First-principles data

SnGeBi4Te8, two-dimensional structure by r2SCAN (remark: doubtful: it includes the strain energy of another functional's geometry) -> formation energy -0.2 eV per atom
Pt3Al3BC (space group Amm2, No. 38) by PBE -> formation energy 0.2 eV per atom
Hg3Sb (space group Pmmm), at 2 GPa by PBE+D3(BJ) -> density of states within about 0.2 eV of the Fermi level 0.424 states/eV per atom, mean Fermi velocity 9.220 10⁵ m/s
PbMgSSe (space group P3m1, No. 156) by PET-MAD-S 1.6 (machine-learned potential) -> lowest optical phonon at the zone centre (negative if imaginary) -39.84 cm⁻¹
Nb2Se5 (space group Pmmn, No. 59) by PBEsol -> volume 29 Å³ per atom
wurtzite CdTe (space group P63mc) by PBE -> bulk modulus 35 GPa; vs measured: CdTe (4-coordinated): bulk modulus = 42 GPa
SnSiC2 (space group P-4m2, No. 115), biaxially strained by +3% in the (110) plane by MACE-MPA-0 (machine-learned potential) (remark: without LO-TO splitting) -> highest zone-center phonon 609 cm⁻¹
CeOTe (space group P3m1, No. 156), biaxially strained by -1.6% in the (11-20) plane by PBE -> strain normal to the (11-20) plane 1.249 %
TaNbN2 (space group P-6, No. 174), biaxially strained by -0.8% in the (0001) plane by PBEsol -> volume 11 Å³ per atom
InGaO3 (space group Cm, No. 8), [010], [100] shear strain component = +0.75% by PBE (remark: doubtful) -> hole mass (harmonic mean over directions) 2.598 m_e
Tl2SbBi (space group P4/mmm, No. 123), uniaxial [001] strain of -1% by LDA -> calculated band gap 0.0 eV
Li2SrNb2O7 (space group Cmcm) by PBEsol -> electron effective mass 0.45 electron masses
AlB4N4P (space group Cm, No. 8) by LDA (remark: doubtful: it includes the strain energy of another functional's geometry) -> formation energy -0.9 eV per atom
Hf4WSi5 (space group R-3m, No. 166), external pressure of 12 GPa by PBEsol -> lattice constant a 3.612 Å, lattice constant c 44.17 Å, density 10.37 g/cm³, mean distance to the nearest neighbour 2.539 Å, shortest distance from W to its first shell of neighbours 2.444 Å, longest distance from W to its first shell of neighbours 2.444 Å
Ba4Bi3 (space group I-43d, No. 220) by PBEsol (remark: doubtful) -> density of states within about 0.4 eV of the Fermi level 0.610 states/eV per atom
BiSc2InN4 (space group P4/mmm, No. 123), biaxially strained by -1% in the (001) plane by PBEsol -> strain normal to the (001) plane 0.641 %